Computed values

La3Pt2Cu4 (C2/m) by WC => E$_{form}$ -0.50 eV atom⁻¹
Zr$_{2}$InN (#166) by r2SCAN => E$_{form}$ -1.19 eV atom⁻¹
Ba$_{2}$HfZr$_{2}$O$_{8}$ (#12) by r2SCAN => E$_{form}$ -3.63 eV atom⁻¹
La2RuFeSi4 (Amm2) by r2SCAN => E$_{form}$ -0.70 eV atom⁻¹
Cu2Ta3NbSb6 (Fmm2) by WC (remark: doubtful: it includes the strain energy of another functional's geometry) => E$_{form}$ -0.05 eV atom⁻¹
VCr2 (Cmcm) by OFR2 (remark: doubtful: it includes the strain energy of another functional's geometry) => E$_{form}$ -0.06 eV atom⁻¹
TiCo2P2 (P-3m1) by BEEF-vdW (remark: doubtful: it includes the strain energy of another functional's geometry) => E$_{form}$ -0.78 eV atom⁻¹
La$_{6}$In$_{2}$N (#225) by r2SCAN => E$_{form}$ -0.69 eV atom⁻¹